r2SCAN with HSE06 band edges predicts that the point defect As_{Si} in BeZnSi₂P₄ (I4̄, No. 82) (crystallographic site 2d, (x, y, z) = (0, 0.5, 0.75)) has a ZPL position for hole capture by a center of charge 0 of 1.57 eV, a reorganization energy for hole capture by the q = 0 defect of 0.18 eV, an avg. phonon energy (h⁺ capture at q = 0) of 41 meV, a Huang–Rhys factor (lower bound) for hole capture in the 0 charge state of 4.3, a classical hole capture barrier (q = 0) of 2.75 eV and a PL peak position for radiative hole capture by the 0 charge state of 1.40 eV.
r2SCAN with HSE06 band edges gives the point defect Teᵢ in SrGeTeO₆ (P312, No. 149) (at the allowed chemical potentials that minimize its formation energy) (remark: further charges may be stable) a charge-state +4 formation energy (EF at the VB maximum) of -5.75 eV, a charge-state +3 formation energy (EF at the VB maximum) of -3.73 eV, a charge-state +2 formation energy (EF at the VB maximum) of -1.49 eV, a charge-state +1 formation energy (EF at the VB maximum) of 1.59 eV and a charge-state 0 formation energy (EF at the VB maximum) of 5.32 eV.